With r2SCAN, we obtain for InIrO$_4$ (I4$_1$md) an intensity reflection coefficient at 450 nm of 22 %, an intensity reflection coefficient at 550 nm of 28 %, an intensity reflection coefficient at 633 nm of 20 % and an intensity reflection coefficient at 650 nm of 18 %.
With r²SCAN+rVV10, we obtain for TlBi$_2$ (P6/mmm) an intensity reflection coefficient at 450 nm of 63 %, an intensity reflection coefficient at 550 nm of 67 %, an intensity reflection coefficient at 633 nm of 76 % and an intensity reflection coefficient at 650 nm of 75 %.
With r2SCAN, we obtain for Cu$_3$ZnTe$_4$ (P$\bar{4}$3m) an intensity reflection coefficient at 450 nm of 14 %, an intensity reflection coefficient at 550 nm of 8 %, an intensity reflection coefficient at 633 nm of 56 % and an intensity reflection coefficient at 650 nm of 65 %.
With r2SCAN, we obtain for BaCuZnP2 (C2/m) an intensity reflection coefficient at 450 nm of 33 %, an intensity reflection coefficient at 550 nm of 30 %, an intensity reflection coefficient at 633 nm of 30 % and an intensity reflection coefficient at 650 nm of 30 %.
Calculations on Hf$_4$Rh$_5$In (P4/mmm) with r2SCAN yield an intensity reflection coefficient at 450 nm of 38 %, an intensity reflection coefficient at 550 nm of 39 %, an intensity reflection coefficient at 633 nm of 46 % and an intensity reflection coefficient at 650 nm of 49 %.
Calculations on V$_5$W$_4$Zn (P4/mmm) with r2SCAN yield an intensity reflection coefficient at 450 nm of 53 %, an intensity reflection coefficient at 550 nm of 54 %, an intensity reflection coefficient at 633 nm of 59 % and an intensity reflection coefficient at 650 nm of 60 %.
With r2SCAN, we obtain for Sc$_3$RuGa$_3$ (C2/m) an intensity reflection coefficient at 450 nm of 46 %, an intensity reflection coefficient at 550 nm of 51 %, an intensity reflection coefficient at 633 nm of 54 % and an intensity reflection coefficient at 650 nm of 54 %.
Calculations on Ba$_5$Zn$_4$Ga (P4/mmm) with r2SCAN yield an intensity reflection coefficient at 450 nm of 66 %, an intensity reflection coefficient at 550 nm of 63 %, an intensity reflection coefficient at 633 nm of 57 % and an intensity reflection coefficient at 650 nm of 56 %.
Calculations on Rh$_2$IrGe$_4$ (C2/m) with r2SCAN yield an intensity reflection coefficient at 450 nm of 46 %, an intensity reflection coefficient at 550 nm of 49 %, an intensity reflection coefficient at 633 nm of 48 % and an intensity reflection coefficient at 650 nm of 48 %.
Calculations on ordered Sr$_{0.5}$Ca$_{0.5}$Sn$_3$ (P4/mmm) with r2SCAN yield an intensity reflection coefficient at 450 nm of 80 %, an intensity reflection coefficient at 550 nm of 84 %, an intensity reflection coefficient at 633 nm of 84 % and an intensity reflection coefficient at 650 nm of 83 %.
With r2SCAN, we obtain for MoFe$_4$Ni (F$\bar{4}$3m) an intensity reflection coefficient at 450 nm of 60 %, an intensity reflection coefficient at 550 nm of 58 %, an intensity reflection coefficient at 633 nm of 59 % and an intensity reflection coefficient at 650 nm of 60 %.
Calculations on La$_2$Sb$_2$TeS (P4mm) with r²SCAN+rVV10 yield an intensity reflection coefficient at 450 nm of 31 %, an intensity reflection coefficient at 550 nm of 30 %, an intensity reflection coefficient at 633 nm of 34 % and an intensity reflection coefficient at 650 nm of 37 %.
Calculations on NbNiRhGa (I$\bar{4}$m2) with r2SCAN yield an intensity reflection coefficient at 450 nm of 51 %, an intensity reflection coefficient at 550 nm of 52 %, an intensity reflection coefficient at 633 nm of 55 % and an intensity reflection coefficient at 650 nm of 54 %.
Calculations on La$_3$Cu$_4$Ga$_2$ (C2/m) with r2SCAN yield an intensity reflection coefficient at 450 nm of 48 %, an intensity reflection coefficient at 550 nm of 55 %, an intensity reflection coefficient at 633 nm of 60 % and an intensity reflection coefficient at 650 nm of 61 %.
Calculations on TaNbMnB$_4$ (Imm2) with r2SCAN yield an intensity reflection coefficient at 450 nm of 48 %, an intensity reflection coefficient at 550 nm of 52 %, an intensity reflection coefficient at 633 nm of 54 % and an intensity reflection coefficient at 650 nm of 55 %.
Calculations on VCrMnAl (F$\bar{4}$3m) with r2SCAN yield an intensity reflection coefficient at 450 nm of 53 %, an intensity reflection coefficient at 550 nm of 47 %, an intensity reflection coefficient at 633 nm of 48 % and an intensity reflection coefficient at 650 nm of 50 %.